Calculated properties

At the DFT-PBE level, Al₂CuNi(110) surface (P4/mmm) (t_film = 4.1 Å) shows a mean distance to the nearest neighbour of 2.488 Å, a distance between the film's outermost nuclei of 2.189 Å and a shortest distance between two atoms of 2.457 Å.
At the rev-vdW-DF2 level, an ultrathin sheet of Ge₂SSe (P2₁/m) (2 monolayers) shows a mean distance to the nearest neighbour of 2.481 Å, a height between the outermost atoms of 7.813 Å and a mean spacing of the layers of 5.257 Å.